{"formula": "Ir", "sg": "Fm-3m", "case": "free-standing 2.32 nm thick (110) film, 17 atomic layers", "xc": "DFT (r2SCAN)", "remark": "this method missed its lab check on elements' work functions", "electron work function [eV]": 4.89}
{"formula": "one Sn atom on suspended single-layer 1H-MoS₂ with a pair of neighbouring V_S in the upper face", "case": "landing site when arriving from above", "xc": "r2SCAN+rVV10", "net Bader charge of Sn [e]": 0.48, "Hirshfeld spin moment of Sn [μB]": 0.27, "spin moment of the whole cell (N↑ − N↓) [μB]": 2, "closest Sn–Mo distance [Å]": 2.94}
{"formula": "dissociative ionization of gas-phase SiF₂ClBr by electron impact to give SiFClBr⁺ + F + 2e⁻", "xc": "r2SCAN-D4//ωB97X-D3(BJ)", "remark": "not checked against measurements", "0 K thermochemical threshold energy [eV]": 14.67}
{"formula": "a-In-Ga-O (In:Ga = 1:5) containing an H_i defect", "case": "charge state -1, H bonded to Ga (1.53 Å), closest O 2.33 Å away from H", "xc": "DFT (r2SCAN)", "remark": "a learned potential made the glass; this method's wavenumbers just missed their lab check", "largest harmonic wavenumber of the hydrogen vibrations [cm-1]": 2065, "H Bader charge [e]": -0.36}
{"formula": "fluorite-type platinum dialuminide", "sg": "#225", "case": "geometry optimized at the r²SCAN level", "xc": "r2SCAN with spin–orbit coupling", "ρ₀λ figure of merit in the constant-mean-free-path approximation [×10⁻¹⁶ Ω m²]": 8.59}
{"formula": "polar orthorhombic (Pca21) ZrO2 with Sn on 3.12% of the cation sites and uncompensated vacancies on 3.12% of the O sites", "case": "stress-free, one quasi-random Zr31SnO62 cell, single domain, axis 1 the long one and 3 along the polarization as counted from fluorite", "xc": "DFT (LDA)", "remark": "not checked against measurements", "piezoelectric stress coefficient e33 [C m⁻²]": -2.02, "piezoelectric stress coefficient e31 [C m⁻²]": -1.39, "piezoelectric stress coefficient e32 [C m⁻²]": -2.08, "piezoelectric stress coefficient e15 [C m⁻²]": -0.24, "piezoelectric stress coefficient e24 [C m⁻²]": 0.76}
{"formula": "B₂Ta₃", "sg": "#127", "case": "geometry optimized at the r²SCAN level", "xc": "HSE06 + Boltzmann transport with a constant relaxation time", "remark": "the same calculation in r2SCAN missed its lab check on Hall coefficients for a constant mean free path", "ordinary low-field Hall coefficient R_H for B ∥ a at 295 K (negative for electrons) [×10⁻¹⁰ m³/C]": 1.64, "295 K low-field ordinary Hall coefficient (B along c, electrons negative, holes positive) [×10⁻¹⁰ m³/C]": 5.19, "low-field ordinary Hall constant at 295 K, averaged over field directions (positive if hole-like) [×10⁻¹⁰ m³/C]": 2.83}
{"formula": "β-silicon nitride", "case": "phosphorus incorporated on the silicon sublattice (P_Si), μ_tot(q = -1) = 0 μB, μ_tot(q = -2) = 1 μB", "xc": "HISS", "remark": "it has rearranged away from the named sites; one charge is never the lowest (negative U); this method missed its lab check", "(1-/2-) CTL above the VBM [eV]": 5.85, "(1-/2-) CTL below the CBM [eV]": 0.77}